Relaxed structures from a DFT study of Mo on Si's site at the Si core of the basal 30° Shockley partial in SiC (P63mc)

They can include metastable forms and reference structures, such as a clean host or a free molecule. Learned potentials proposed many of the starting structures, and made any amorphous part.

The defect in the dipole's cell (C448MoSi447, net moment 2 μB), relaxed in r2SCAN:
896
Lattice="19.1785 -20.1684 -0.681 18.2296 20.1684 0.7312 0 0 12.3107" pbc="T T T"
Si 11.867 0.265 0.046
Si 20.8 -2.197 0.139
C 15.392 -0.329 0.086
C 17.272 -17.957 0.193
Si 20.836 -17.332 0.196
C 20.887 -15.442 0.249
C 20.89 -5.355 0.244
Si 19.099 -4.729 0.23
C 19.039 -2.834 0.161
C 24.438 -2.806 0.18
Si 15.487 -2.218 0.193
Si 26.23 -2.153 0.243
C 15.553 -15.434 0.285
Si 19.113 -14.809 0.26
C 19.141 -12.914 0.29
C 24.501 -12.927 0.315
Si 15.585 -12.288 0.324
Si 20.925 -12.29 0.292
C 15.592 -10.404 0.324
C 20.931 -10.399 0.303
Si 17.368 -9.772 0.302
Si 22.712 -9.765 0.326
C 17.36 -7.879 0.284
C 22.703 -7.864 0.321
Si 15.581 -7.261 0.298
Si 20.915 -7.246 0.285
C 15.56 -5.375 0.271
Si 13.779 -4.755 0.311
Si 24.474 -4.703 0.279
C 13.738 -2.862 0.275
Si 10.248 -2.318 0.336
C 13.806 -12.903 0.362
C 10.257 -10.39 0.425
C 26.288 -10.404 0.387
Si 12.036 -9.774 0.374
C 12.033 -7.892 0.355
Si 10.253 -7.285 0.416
Si 26.284 -7.222 0.404
C 10.249 -5.413 0.42
C 26.281 -5.319 0.38
Si 28.072 -9.771 0.456
C 28.069 -7.861 0.484
Si 8.479 -4.785 0.495
C 8.486 -2.906 0.535
C 31.686 -5.356 0.606
Si 29.912 -4.706 0.56
C 29.983 -2.81 0.642
Si 8.667 0.248 0.591
C 3.222 -2.845 0.667
Si 4.999 -2.221 0.65
Si 31.778 -2.194 0.71
C 5.074 -0.327 0.749
C 31.89 -0.297 0.844
Si 3.326 0.312 0.778
Si 35.425 0.321 0.84
Si 30.151 0.344 0.915
C 3.426 2.203 0.874
Si 7.05 2.787 0.939
C 8.847 2.115 0.989
C 30.206 2.242 1.024
Si 33.741 2.845 0.962
C 7.09 4.685 0.997
Si 5.303 5.338 0.965
Si 7.111 7.86 1.042
Si 28.482 2.969 1.135
Si 10.698 5.296 1.123
Si 32.018 5.375 1.067
C 10.69 7.211 1.126
C 28.491 4.826 1.158
Si 26.711 5.42 1.235
C 26.709 7.298 1.228
Si 12.473 7.851 1.208
Si 28.488 7.905 1.169
C 12.467 9.751 1.22
Si 24.927 10.399 1.225
C 24.929 12.281 1.222
C 24.999 2.248 1.304
C 12.497 4.684 1.259
C 23.183 4.752 1.317
Si 16.076 5.35 1.327
Si 21.404 5.372 1.339
C 16.053 7.246 1.284
C 21.384 7.265 1.307
Si 17.828 7.876 1.304
Si 23.154 7.897 1.281
C 17.819 9.765 1.293
C 23.15 9.776 1.264
Si 14.251 10.387 1.264
Si 19.598 10.399 1.292
C 14.258 12.288 1.286
C 19.606 12.292 1.3
Si 12.479 12.918 1.254
Si 17.83 12.914 1.31
Si 23.16 12.909 1.269
C 17.857 14.804 1.342
C 23.175 14.792 1.3
Si 16.086 15.437 1.343
Si 21.412 15.431 1.338
Si 25.074 0.346 1.421
C 14.339 2.19 1.421
C 19.703 2.217 1.424
Si 12.523 2.786 1.353
Si 17.915 2.838 1.424
Si 23.223 2.864 1.364
C 17.864 4.727 1.356
C 16.139 17.333 1.406
Si 17.927 17.963 1.42
C 23.341 -0.3 1.516
Si 19.801 0.323 1.531
C 18.006 19.859 1.497
C 18.054 -0.321 1.573
Si 14.449 0.299 1.599
C 19.932 -17.959 1.721
Si 18.168 -17.329 1.74
C 16.387 -2.846 1.732
C 21.726 -2.823 1.693
Si 18.141 -2.209 1.686
Si 23.499 -2.184 1.685
C 12.66 -0.351 1.694
C 18.216 -15.439 1.793
Si 16.447 -14.805 1.823
Si 21.792 -14.816 1.798
C 21.818 -12.917 1.829
Si 18.251 -12.29 1.834
C 18.259 -10.402 1.839
Si 20.037 -9.769 1.839
C 14.693 -7.881 1.846
C 20.028 -7.873 1.825
Si 18.245 -7.253 1.816
C 18.221 -5.366 1.78
C 23.58 -5.337 1.821
Si 16.437 -4.739 1.792
Si 21.779 -4.719 1.775
Si 12.825 -2.234 1.806
C 16.471 -12.913 1.853
Si 12.924 -12.275 1.911
Si 23.606 -12.295 1.852
C 12.927 -10.397 1.905
C 23.609 -10.399 1.871
Si 14.702 -9.771 1.866
Si 25.392 -9.764 1.919
C 25.385 -7.855 1.929
Si 12.912 -7.266 1.882
Si 23.596 -7.233 1.864
C 12.892 -5.38 1.866
Si 11.112 -4.758 1.942
Si 27.194 -4.661 1.921
C 11.065 -2.832 1.95
C 27.215 -2.728 1.855
Si 9.364 -9.774 1.972
C 9.362 -7.898 1.96
Si 7.59 -7.276 2.021
Si 28.968 -7.228 2.041
C 7.598 -5.401 2.044
C 28.981 -5.322 2.062
Si 5.839 -4.75 2.105
Si 7.665 -2.259 2.116
Si 32.591 -4.724 2.169
C 5.876 -2.856 2.163
C 32.65 -2.827 2.243
Si 2.351 -2.209 2.217
Si 29.064 -2.162 2.163
C 7.826 -0.367 2.195
Si 34.443 -2.202 2.275
C 2.422 -0.314 2.295
Si 0.67 0.319 2.318
Si 6.026 0.287 2.277
Si 27.635 0.546 2.341
C 34.527 -0.306 2.37
Si 32.769 0.33 2.407
C 6.125 2.175 2.445
Si 4.344 2.82 2.43
C 29.276 -0.293 2.457
C 32.848 2.22 2.497
C 4.394 4.713 2.488
Si 9.78 2.727 2.62
Si 31.095 2.862 2.565
C 9.791 4.646 2.626
C 31.127 4.751 2.612
Si 8.001 5.309 2.56
C 8.008 7.221 2.587
C 27.62 2.366 2.697
Si 29.371 5.419 2.689
C 29.377 7.296 2.699
Si 9.793 7.848 2.655
C 9.788 9.753 2.684
Si 11.571 10.39 2.749
Si 25.851 2.917 2.814
C 25.828 4.791 2.791
Si 13.395 5.329 2.8
Si 24.054 5.397 2.839
C 13.375 7.23 2.762
C 18.721 7.255 2.849
C 24.043 7.282 2.817
Si 15.155 7.865 2.812
Si 20.494 7.884 2.844
Si 25.818 7.904 2.773
C 15.146 9.758 2.809
C 20.487 9.77 2.829
C 25.815 9.778 2.756
Si 16.927 10.393 2.83
Si 22.263 10.403 2.808
C 11.573 12.298 2.777
C 16.935 12.29 2.844
C 22.269 12.291 2.81
Si 15.157 12.913 2.834
Si 20.497 12.914 2.839
C 11.606 2.136 2.896
C 22.354 2.23 2.922
Si 15.237 2.824 2.949
Si 20.574 2.848 2.947
C 15.19 4.714 2.867
C 20.526 4.737 2.89
Si 18.745 5.361 2.888
C 15.185 14.806 2.868
C 20.519 14.801 2.871
Si 18.753 15.435 2.89
C 18.799 17.329 2.948
C 26.05 -0.249 2.979
Si 22.443 0.335 3.037
C 17.035 2.207 2.973
C 15.399 -0.334 3.13
C 20.695 -0.311 3.087
Si 17.145 0.311 3.086
C 19.044 -2.834 3.237
Si 20.809 -2.199 3.21
C 17.272 -17.956 3.27
Si 20.837 -17.333 3.272
C 20.888 -15.443 3.327
Si 19.114 -14.809 3.337
C 15.559 -5.376 3.345
C 20.892 -5.355 3.32
Si 19.1 -4.729 3.307
C 13.738 -2.867 3.332
C 24.446 -2.788 3.26
Si 15.485 -2.222 3.257
Si 26.235 -2.117 3.294
Si 11.79 0.255 3.295
C 15.554 -15.434 3.362
C 13.807 -12.903 3.439
C 19.141 -12.914 3.368
C 24.499 -12.925 3.393
Si 15.585 -12.288 3.4
Si 20.925 -12.291 3.369
C 15.592 -10.404 3.399
C 20.931 -10.4 3.381
Si 12.037 -9.774 3.45
Si 17.368 -9.773 3.378
Si 22.712 -9.765 3.403
C 12.033 -7.892 3.432
C 17.36 -7.88 3.36
C 22.703 -7.864 3.397
Si 15.581 -7.261 3.375
Si 20.915 -7.245 3.362
C 26.281 -5.304 3.445
Si 13.78 -4.758 3.383
Si 24.477 -4.692 3.357
C 10.257 -10.388 3.503
C 26.288 -10.406 3.466
Si 28.071 -9.769 3.533
Si 10.253 -7.287 3.484
Si 26.284 -7.215 3.476
C 10.247 -5.416 3.491
C 28.067 -7.857 3.561
Si 8.476 -4.79 3.584
Si 29.898 -4.7 3.637
C 8.473 -2.917 3.645
Si 10.227 -2.316 3.597
C 31.677 -5.351 3.682
C 3.222 -2.844 3.739
C 29.944 -2.804 3.71
Si 5.001 -2.221 3.72
Si 31.758 -2.188 3.784
C 5.083 -0.326 3.792
Si 3.33 0.312 3.835
Si 8.593 0.262 3.841
C 31.865 -0.293 3.936
Si 35.428 0.322 3.919
C 3.428 2.202 3.949
Si 30.106 0.353 4.006
Si 7.036 2.803 4.024
Si 33.742 2.847 4.039
Si 5.3 5.343 4.044
C 8.812 2.138 4.086
C 30.206 2.241 4.107
C 7.082 4.695 4.076
Si 32.019 5.375 4.144
Si 7.111 7.859 4.12
C 10.217 -0.507 4.159
Si 28.475 2.929 4.221
C 28.487 4.805 4.238
Si 10.699 5.297 4.198
C 10.691 7.211 4.202
Si 28.487 7.908 4.246
C 12.502 4.688 4.33
Si 26.713 5.418 4.311
C 26.71 7.297 4.304
Si 12.473 7.852 4.285
C 12.466 9.752 4.297
C 23.15 9.777 4.341
Si 14.25 10.389 4.341
Si 24.927 10.4 4.302
C 24.93 12.282 4.298
Si 12.475 12.922 4.331
Si 23.16 12.909 4.344
C 24.995 2.266 4.378
Si 12.536 2.796 4.425
Si 23.221 2.869 4.438
C 17.863 4.726 4.434
C 23.181 4.756 4.394
Si 16.075 5.348 4.405
Si 21.403 5.375 4.416
C 16.052 7.245 4.362
C 21.384 7.266 4.385
Si 17.828 7.876 4.381
Si 23.154 7.898 4.358
C 17.819 9.765 4.37
Si 19.598 10.399 4.369
C 14.256 12.29 4.363
C 19.606 12.292 4.378
Si 17.831 12.914 4.388
C 17.858 14.804 4.42
C 23.176 14.792 4.373
Si 16.088 15.437 4.421
Si 21.412 15.431 4.413
Si 25.106 0.376 4.482
C 14.355 2.192 4.493
C 19.7 2.216 4.501
Si 17.912 2.836 4.502
C 16.143 17.332 4.484
Si 17.929 17.963 4.499
C 23.357 -0.287 4.578
Si 19.79 0.321 4.608
C 18.007 19.859 4.577
C 18.035 -0.319 4.651
Si 14.534 0.298 4.661
C 19.935 -17.96 4.799
Si 18.169 -17.33 4.818
C 16.376 -2.843 4.808
C 21.726 -2.82 4.766
Si 18.134 -2.209 4.76
Si 23.498 -2.173 4.755
C 12.845 -0.366 4.75
C 18.216 -15.44 4.871
Si 16.447 -14.805 4.901
Si 21.789 -14.812 4.876
C 16.47 -12.912 4.931
C 21.817 -12.914 4.907
Si 18.251 -12.29 4.912
Si 23.606 -12.295 4.93
C 18.258 -10.402 4.917
C 23.609 -10.398 4.948
Si 14.707 -9.777 4.943
Si 20.037 -9.769 4.916
C 14.704 -7.894 4.923
C 20.026 -7.873 4.902
Si 18.243 -7.253 4.893
Si 23.595 -7.232 4.939
C 12.926 -5.418 4.943
C 18.217 -5.365 4.856
C 23.579 -5.336 4.894
Si 16.432 -4.738 4.869
Si 21.779 -4.717 4.85
C 27.196 -2.728 4.896
Si 12.87 -2.261 4.88
Si 12.925 -12.273 4.988
C 12.928 -10.396 4.982
Si 25.393 -9.761 4.995
C 9.365 -7.89 5.039
C 25.386 -7.85 5.003
Si 12.929 -7.286 4.96
Si 11.152 -4.837 5.017
Si 27.187 -4.655 4.989
C 11.165 -3.008 5.019
Si 9.366 -9.77 5.051
Si 7.588 -7.278 5.1
Si 28.966 -7.225 5.118
C 7.59 -5.405 5.125
C 28.974 -5.319 5.139
Si 5.829 -4.756 5.183
Si 32.589 -4.724 5.243
C 5.844 -2.87 5.243
Si 7.602 -2.251 5.199
Si 29.025 -2.147 5.234
C 32.648 -2.828 5.31
Si 2.358 -2.209 5.295
Si 34.442 -2.201 5.347
C 7.614 -0.358 5.295
C 2.44 -0.313 5.371
C 34.532 -0.306 5.443
Si 0.678 0.318 5.395
Si 5.929 0.303 5.369
C 29.166 -0.262 5.516
Si 32.778 0.332 5.474
C 6.101 2.189 5.526
Si 4.334 2.832 5.511
C 32.851 2.222 5.573
Si 31.098 2.865 5.637
C 4.388 4.721 5.567
Si 8.002 5.31 5.638
Si 9.799 2.74 5.687
C 9.796 4.653 5.703
C 31.128 4.753 5.688
C 8.008 7.222 5.665
Si 9.793 7.849 5.733
C 27.59 2.379 5.769
Si 29.373 5.424 5.757
C 13.374 7.228 5.84
C 29.378 7.299 5.773
Si 25.818 7.906 5.85
C 9.788 9.755 5.761
C 25.816 9.78 5.833
Si 11.57 10.392 5.826
C 10.243 -0.515 5.899
Si 25.835 2.938 5.886
C 15.188 4.713 5.948
C 25.822 4.804 5.869
Si 13.393 5.325 5.881
Si 24.05 5.404 5.917
C 18.721 7.256 5.927
C 24.042 7.287 5.895
Si 15.154 7.865 5.889
Si 20.494 7.886 5.922
C 15.145 9.758 5.886
C 20.487 9.771 5.906
Si 16.927 10.393 5.907
Si 22.263 10.403 5.885
C 11.57 12.3 5.855
C 16.934 12.29 5.921
C 22.27 12.292 5.888
Si 15.156 12.914 5.911
Si 20.498 12.915 5.917
C 15.184 14.806 5.944
C 20.521 14.802 5.949
C 25.943 -0.271 6.028
C 11.637 2.154 5.955
C 22.354 2.234 5.998
Si 15.234 2.823 6.029
Si 20.574 2.849 6.024
C 20.526 4.738 5.967
Si 18.744 5.362 5.965
Si 18.754 15.436 5.968
C 18.803 17.331 6.027
Si 22.445 0.34 6.102
Si 27.592 0.559 6.126
C 17.033 2.207 6.055
C 15.392 -0.33 6.241
C 20.697 -0.31 6.157
Si 11.867 0.265 6.202
Si 17.141 0.312 6.184
C 17.271 -17.957 6.348
C 19.037 -2.834 6.307
C 24.423 -2.797 6.336
Si 15.487 -2.219 6.347
Si 20.798 -2.198 6.278
Si 26.198 -2.121 6.336
Si 20.836 -17.332 6.352
C 15.553 -15.434 6.44
C 20.887 -15.442 6.405
Si 19.113 -14.809 6.415
C 19.14 -12.914 6.446
Si 20.925 -12.29 6.447
C 17.36 -7.879 6.439
Si 20.915 -7.246 6.438
C 15.56 -5.375 6.426
C 20.89 -5.355 6.394
Si 19.099 -4.729 6.381
Si 24.468 -4.696 6.434
C 13.738 -2.862 6.43
C 13.805 -12.903 6.517
C 24.502 -12.926 6.471
Si 15.585 -12.288 6.479
C 15.592 -10.404 6.479
C 20.931 -10.399 6.458
C 26.288 -10.402 6.544
Si 12.037 -9.774 6.529
Si 17.368 -9.772 6.457
Si 22.712 -9.765 6.479
C 12.033 -7.892 6.51
C 22.702 -7.866 6.472
Si 15.581 -7.261 6.453
C 26.275 -5.302 6.517
Si 13.779 -4.756 6.466
Si 10.248 -2.318 6.492
C 10.257 -10.39 6.58
Si 28.071 -9.767 6.61
C 28.066 -7.855 6.638
Si 10.253 -7.285 6.571
Si 26.283 -7.212 6.551
C 10.249 -5.413 6.576
Si 8.479 -4.785 6.65
Si 29.901 -4.697 6.707
C 8.486 -2.906 6.69
Si 8.667 0.248 6.747
C 31.678 -5.351 6.758
C 3.222 -2.845 6.823
C 29.96 -2.8 6.764
Si 4.999 -2.221 6.806
Si 31.768 -2.19 6.85
C 5.074 -0.327 6.904
Si 3.326 0.313 6.934
C 31.884 -0.296 6.995
Si 35.424 0.321 6.995
C 3.426 2.203 7.03
Si 30.145 0.348 7.065
C 8.847 2.115 7.145
Si 7.05 2.787 7.094
Si 33.741 2.846 7.117
Si 5.303 5.338 7.121
C 30.204 2.245 7.177
C 7.09 4.685 7.152
Si 32.018 5.375 7.222
Si 7.112 7.861 7.198
Si 28.482 2.979 7.288
C 28.492 4.833 7.311
Si 10.698 5.297 7.279
C 10.69 7.212 7.281
Si 28.488 7.905 7.324
C 12.497 4.684 7.414
Si 26.71 5.423 7.39
C 16.053 7.246 7.439
C 26.708 7.3 7.383
Si 12.473 7.853 7.363
Si 23.153 7.898 7.437
C 12.466 9.753 7.374
C 17.819 9.765 7.448
C 23.15 9.777 7.419
Si 14.25 10.389 7.419
Si 19.598 10.399 7.447
Si 24.927 10.4 7.381
C 14.256 12.29 7.44
C 24.929 12.281 7.377
Si 12.475 12.922 7.408
Si 23.16 12.909 7.424
C 24.988 2.274 7.45
Si 12.523 2.786 7.509
Si 23.216 2.874 7.516
C 17.864 4.727 7.512
C 23.178 4.76 7.472
Si 16.076 5.35 7.482
Si 21.401 5.376 7.494
C 21.383 7.267 7.463
Si 17.828 7.876 7.459
C 19.605 12.292 7.455
Si 17.83 12.915 7.465
C 17.856 14.804 7.497
C 23.175 14.792 7.456
Si 16.086 15.438 7.498
Si 21.412 15.431 7.493
Si 25.053 0.381 7.56
C 14.339 2.19 7.577
C 19.703 2.217 7.579
Si 17.916 2.838 7.579
C 16.138 17.333 7.56
Si 17.927 17.964 7.575
C 18.054 -0.321 7.727
C 23.327 -0.29 7.665
Si 19.801 0.322 7.685
C 18.006 19.859 7.653
C 21.697 -2.822 7.833
Si 18.143 -2.21 7.838
Si 23.461 -2.176 7.823
C 12.661 -0.351 7.849
Si 14.45 0.299 7.755
C 19.932 -17.959 7.877
Si 18.168 -17.329 7.895
C 18.216 -15.439 7.949
C 18.222 -5.365 7.934
Si 16.438 -4.739 7.947
Si 21.772 -4.717 7.925
C 16.388 -2.846 7.886
C 27.262 -2.733 7.887
Si 16.447 -14.805 7.979
Si 21.793 -14.815 7.953
C 16.471 -12.913 8.009
C 21.819 -12.916 7.984
Si 18.251 -12.29 7.989
Si 23.606 -12.293 8.007
C 18.259 -10.402 7.995
C 23.61 -10.395 8.026
Si 14.702 -9.771 8.021
Si 20.038 -9.768 7.994
C 14.694 -7.881 8.001
C 20.028 -7.872 7.98
Si 12.912 -7.266 8.037
Si 18.246 -7.253 7.971
Si 23.592 -7.236 8.014
C 12.893 -5.379 8.021
C 23.571 -5.346 7.966
Si 27.199 -4.655 8.048
Si 12.826 -2.234 7.962
Si 12.924 -12.275 8.067
C 12.927 -10.397 8.06
Si 9.364 -9.774 8.128
Si 25.394 -9.758 8.074
C 9.362 -7.898 8.116
C 25.387 -7.842 8.083
Si 11.113 -4.758 8.098
C 11.065 -2.832 8.105
Si 7.59 -7.276 8.176
Si 28.968 -7.224 8.195
C 7.598 -5.401 8.2
C 28.981 -5.318 8.215
Si 5.839 -4.75 8.26
Si 32.587 -4.723 8.321
C 5.877 -2.856 8.319
Si 7.665 -2.259 8.272
Si 29.085 -2.149 8.308
C 32.642 -2.826 8.39
Si 2.35 -2.209 8.373
Si 34.439 -2.201 8.426
C 7.826 -0.367 8.35
C 2.421 -0.314 8.45
Si 6.026 0.287 8.433
C 34.525 -0.306 8.523
Si 0.669 0.319 8.473
Si 27.637 0.567 8.478
C 29.276 -0.285 8.613
Si 32.767 0.33 8.56
C 6.125 2.175 8.601
Si 4.344 2.82 8.586
C 4.394 4.713 8.644
C 32.847 2.22 8.651
Si 31.093 2.862 8.72
Si 8.001 5.31 8.716
C 8.008 7.222 8.742
C 27.624 2.382 8.848
Si 9.78 2.727 8.775
C 9.791 4.646 8.782
C 31.126 4.751 8.767
Si 29.37 5.42 8.845
Si 9.793 7.85 8.81
C 9.787 9.756 8.839
C 25.826 4.793 8.947
C 13.376 7.23 8.917
C 29.377 7.297 8.855
Si 25.818 7.904 8.929
C 25.815 9.778 8.912
Si 11.571 10.391 8.904
C 11.572 12.299 8.932
Si 25.849 2.919 8.969
C 15.19 4.713 9.022
C 20.525 4.738 9.045
Si 13.395 5.329 8.955
Si 18.744 5.361 9.043
Si 24.053 5.399 8.995
C 18.721 7.256 9.005
C 24.043 7.284 8.973
Si 15.155 7.865 8.966
Si 20.493 7.885 9
C 15.145 9.758 8.963
C 20.486 9.771 8.984
Si 16.927 10.394 8.985
Si 22.263 10.403 8.963
C 16.935 12.29 8.999
C 22.269 12.291 8.966
Si 15.156 12.914 8.989
Si 20.497 12.915 8.995
C 15.183 14.807 9.021
C 20.519 14.801 9.026
Si 18.752 15.435 9.045
C 26.026 -0.159 9.089
C 11.606 2.136 9.051
C 17.036 2.206 9.128
C 22.354 2.234 9.078
Si 15.238 2.824 9.104
Si 20.574 2.849 9.103
C 18.799 17.329 9.104
C 20.692 -0.31 9.243
Si 17.146 0.311 9.242
Si 22.438 0.339 9.192
C 15.401 -0.334 9.286
C 17.271 -17.957 9.425
Si 20.837 -17.333 9.427
C 19.039 -2.833 9.393
C 24.293 -2.826 9.4
Si 15.488 -2.222 9.412
Si 20.802 -2.199 9.365
C 15.553 -15.434 9.517
C 20.888 -15.442 9.482
Si 19.114 -14.809 9.492
C 19.141 -12.914 9.523
C 24.499 -12.923 9.548
Si 20.925 -12.29 9.524
C 20.931 -10.399 9.536
Si 17.368 -9.772 9.534
C 17.361 -7.879 9.515
Si 15.581 -7.261 9.53
Si 20.916 -7.244 9.518
C 15.561 -5.376 9.5
C 20.891 -5.353 9.476
Si 13.781 -4.758 9.538
Si 19.099 -4.728 9.462
Si 24.442 -4.699 9.508
C 13.739 -2.867 9.487
Mo 26.251 -2.172 9.54
Si 11.791 0.255 9.45
C 13.806 -12.903 9.595
Si 15.585 -12.288 9.555
C 15.592 -10.404 9.554
C 26.288 -10.403 9.621
Si 12.036 -9.774 9.605
Si 22.712 -9.764 9.558
C 12.033 -7.892 9.588
C 22.703 -7.864 9.552
Si 10.252 -7.287 9.639
Si 26.285 -7.2 9.632
C 10.247 -5.416 9.646
C 26.283 -5.26 9.605
C 10.256 -10.389 9.658
Si 28.07 -9.767 9.687
C 28.067 -7.851 9.716
Si 8.476 -4.79 9.739
C 31.68 -5.353 9.837
Si 29.902 -4.704 9.792
C 8.474 -2.917 9.801
Si 10.228 -2.316 9.752
C 3.222 -2.844 9.894
C 29.953 -2.805 9.866
Si 5.001 -2.221 9.875
Si 31.763 -2.188 9.939
C 5.083 -0.326 9.948
Si 3.33 0.312 9.99
Si 8.593 0.262 9.996
C 31.866 -0.294 10.092
Si 35.426 0.321 10.073
C 3.428 2.202 10.104
Si 30.108 0.352 10.165
C 8.812 2.138 10.241
Si 7.036 2.803 10.179
Si 33.741 2.846 10.194
C 7.082 4.695 10.232
Si 5.3 5.343 10.199
C 10.217 -0.506 10.314
C 30.207 2.24 10.263
Si 32.019 5.375 10.3
Si 7.111 7.86 10.275
Si 28.476 2.929 10.377
C 28.487 4.804 10.396
Si 10.699 5.297 10.353
C 10.691 7.212 10.357
Si 12.474 7.851 10.44
Si 28.487 7.907 10.402
C 24.994 2.268 10.54
C 12.502 4.688 10.485
C 23.18 4.756 10.549
Si 26.712 5.415 10.468
C 16.052 7.245 10.517
C 21.384 7.266 10.54
C 26.71 7.295 10.461
Si 17.828 7.876 10.537
Si 23.154 7.897 10.514
C 12.467 9.751 10.451
C 17.819 9.765 10.526
C 23.15 9.777 10.497
Si 14.251 10.388 10.496
Si 19.598 10.399 10.525
Si 24.927 10.4 10.458
C 14.257 12.289 10.518
C 19.605 12.292 10.533
C 24.93 12.282 10.454
Si 12.477 12.92 10.486
Si 17.83 12.914 10.543
Si 23.16 12.909 10.5
C 23.175 14.792 10.529
Si 25.103 0.371 10.632
C 14.356 2.191 10.649
Si 12.536 2.796 10.58
Si 23.221 2.869 10.596
C 17.863 4.725 10.59
Si 16.075 5.348 10.56
Si 21.403 5.375 10.571
C 17.857 14.804 10.575
Si 16.086 15.437 10.576
Si 21.412 15.431 10.568
C 16.139 17.333 10.637
C 23.352 -0.285 10.736
C 19.701 2.216 10.658
Si 17.913 2.836 10.658
Si 17.927 17.963 10.653
C 18.006 19.859 10.732
C 18.037 -0.32 10.809
Si 14.535 0.298 10.817
Si 19.792 0.321 10.766
C 21.701 -2.82 10.936
Si 18.136 -2.209 10.919
Si 23.466 -2.172 10.922
C 12.846 -0.366 10.905
C 19.935 -17.96 10.954
Si 18.169 -17.33 10.973
C 18.216 -15.44 11.026
Si 21.789 -14.811 11.032
Si 18.244 -7.253 11.049
C 18.219 -5.364 11.013
Si 16.433 -4.737 11.025
Si 21.774 -4.716 11.011
C 16.377 -2.842 10.965
Si 12.871 -2.261 11.036
Si 16.447 -14.805 11.056
C 16.47 -12.912 11.087
C 21.817 -12.914 11.062
Si 12.924 -12.274 11.144
Si 18.251 -12.29 11.067
Si 23.606 -12.294 11.086
C 12.928 -10.396 11.138
C 18.258 -10.402 11.072
C 23.61 -10.396 11.104
Si 14.707 -9.777 11.099
Si 20.037 -9.768 11.072
Si 25.394 -9.759 11.149
C 14.704 -7.894 11.079
C 20.027 -7.872 11.058
Si 12.929 -7.286 11.115
Si 23.593 -7.235 11.097
C 12.926 -5.418 11.099
C 23.573 -5.343 11.055
Si 9.366 -9.77 11.206
C 9.365 -7.89 11.194
C 25.388 -7.844 11.158
Si 11.153 -4.837 11.172
Si 27.223 -4.688 11.189
C 11.165 -3.008 11.175
C 27.324 -2.81 11.229
Si 7.588 -7.278 11.255
Si 28.977 -7.238 11.276
C 7.59 -5.405 11.28
C 28.998 -5.345 11.3
Si 5.829 -4.756 11.338
Si 32.591 -4.726 11.399
C 5.844 -2.87 11.398
Si 7.602 -2.251 11.354
Si 29.08 -2.163 11.432
C 32.648 -2.83 11.469
Si 2.357 -2.209 11.45
Si 34.442 -2.202 11.504
C 7.614 -0.358 11.45
C 2.44 -0.313 11.526
Si 5.929 0.303 11.524
C 34.533 -0.307 11.599
Si 0.677 0.318 11.55
Si 32.779 0.33 11.63
C 29.179 -0.269 11.68
C 6.101 2.189 11.681
C 32.851 2.22 11.729
Si 4.334 2.832 11.666
C 4.388 4.721 11.722
Si 9.799 2.74 11.842
Si 31.098 2.864 11.794
C 31.128 4.752 11.844
Si 8.002 5.31 11.793
C 8.008 7.222 11.82
C 27.593 2.366 11.925
C 9.796 4.653 11.858
Si 29.372 5.421 11.914
C 29.378 7.297 11.93
Si 9.793 7.848 11.887
C 9.788 9.755 11.915
Si 25.839 2.927 12.047
C 25.823 4.797 12.027
Si 13.393 5.325 12.036
C 13.374 7.228 11.996
Si 15.154 7.864 12.044
Si 25.818 7.905 12.005
C 15.145 9.757 12.041
C 25.816 9.78 11.989
Si 11.574 10.387 11.982
Si 22.263 10.403 12.041
C 11.578 12.291 12.01
C 22.27 12.292 12.043
C 10.243 -0.515 12.054
C 11.637 2.154 12.111
C 15.189 4.713 12.103
C 20.527 4.737 12.123
Si 18.745 5.361 12.12
Si 24.052 5.4 12.073
C 18.721 7.255 12.082
C 24.043 7.284 12.051
Si 20.494 7.885 12.077
C 20.487 9.771 12.062
Si 16.927 10.393 12.062
C 16.935 12.289 12.077
Si 15.157 12.913 12.067
Si 20.498 12.915 12.072
C 15.185 14.805 12.099
C 20.521 14.802 12.104
Si 18.753 15.436 12.123
C 25.958 -0.303 12.177
C 17.033 2.207 12.21
C 22.356 2.231 12.157
Si 15.234 2.823 12.185
Si 20.575 2.848 12.181
C 18.802 17.331 12.181
C 20.7 -0.309 12.319
Si 17.142 0.312 12.34
Si 22.451 0.338 12.263
Si 27.597 0.544 12.287
